{"compound": "YMn3Ge2", "space_group": "C2/m", "method": "DFT (r2SCAN)", "maximum spin moment within an atomic sphere [Bohr magnetons]": 3.55}
{"compound": "La3Fe2B2N3", "space_group": "I4/mmm", "method": "DFT (r2SCAN)", "G [GPa]": 68.6, "Young's modulus E [GPa]": 177, "negative ratio of transverse to axial strain": 0.29, "mass density [g cm⁻³]": 6.82, "bulk modulus −V(∂P/∂V) [GPa]": 138, "AU": 1.3}
{"compound": "AlOsO4", "space_group": "I41md", "method": "hybrid DFT (HSE06)", "calculated energy band gap [eV]": 1.37}
{"compound": "Ag2Mn(BO3)2", "space_group": "R-3", "method": "r2SCAN+U", "O 2p electron count per atom (filled states)": 5.0, "centroid of the occupied O 2p PDOS (E_VBM = 0) [eV]": -3.79}
{"compound": "Lu2CuB4O10", "space_group": "P21/c", "method": "r2SCAN+U", "Lu 5d electron count per atom (filled states)": 1.2, "centroid of the occupied Lu 5d PDOS (E_VBM = 0) [eV]": -3.42, "Lu 4f electron count per atom (filled states)": 14, "centroid of the occupied Lu 4f PDOS (E_VBM = 0) [eV]": -2.07, "Cu 3d electron count per atom (filled states)": 9.2, "centroid of the occupied Cu 3d PDOS (E_VBM = 0) [eV]": -3.40}
{"compound": "BiMgAtO6", "space_group": "P312", "method": "r2SCAN + spin-orbit coupling", "valence-band spin splitting [meV]": 8, "conduction-electron spin splitting [meV]": 230}
{"compound": "high-pressure uranic oxide", "method": "DFT (r2SCAN)", "Pugh's ductility index (B/G)": 1.78, "vl [km s⁻¹]": 4.18, "shear wave velocity [km s⁻¹]": 2.37, "vm [km s⁻¹]": 2.63, "TD [K]": 329, "minimum lattice thermal conductivity κ_min [W/m·K]": 0.88}
{"compound": "ZnMnSiO5", "space_group": "P-1", "method": "r2SCAN+U shifted to the HSE06 gap", "n∞": 2.13, "high-frequency relative permittivity": 4.53, "refractive index at a wavelength of 589 nm": 2.23, "Δn(λ → ∞)": 0.098, "refractive-index anisotropy at 589 nm": 0.135, "Abbe value": 14}
{"compound": "HfCo3B", "space_group": "Pm-3m", "method": "DFT (r2SCAN)", "V/N [Å³/atom]": 11.3}
{"compound": "LaMg6Ag6", "space_group": "Immm", "method": "DFT (r2SCAN)", "average La Bader charge [e]": 1.24, "average Mg Bader charge [e]": 1.25, "average Ag Bader charge [e]": -1.44}
{"compound": "Cs2YbBr4", "space_group": "I4/mmm", "method": "r2SCAN+rVV10", "formation energy from the elements [eV per atom]": -2.14}
{"compound": "Sc5Co2Ir", "space_group": "I4/mcm", "method": "DFT (r2SCAN)", "average Sc Bader charge [e]": 1.41, "average Co Bader charge [e]": -1.89, "average Ir Bader charge [e]": -3.29}